DFT results

We ran HSE06 ΔSCF on r2SCAN+rVV10 geometries on a Cl atom (in Cl2Si; bonded to Si; one of 2 alike) of the adsorbed product of the step SiCl3* → SiCl2* + Cl* (earlier: Si2Cl6 dissociates at its bond to SiCl3; SiCl3 = trichlorosilyl) on clean (100) surface of silicon with p(2×2) ordering of buckled dimers (adsorbed at a surface density of 0.85 × 10¹⁴ per cm²) (remark: its lab check passed, but had no case like this; the product may have lower forms) and found that its EB(Cl 2p3/2) (adsorbate-free surface E_vac = 0, calibrated to one experimental line) is 204.17 eV. When tmeda adsorbed on Si-terminated NiSi2(111) precovered with 15.6 Ni per nm² (1.15 nm² cell, tmeda: tetramethylethylenediamine) is calculated with optB88-vdW//rev-vdW-DF2 (remark: the same calculation in rev-vdW-DF2 missed its lab check on clean surfaces), the surface binding energy of the adsorbate, Eb (negative if bound) is -2.30 eV and the adsorption energy difference from the bare surface (positive if weaker) is -0.71 eV.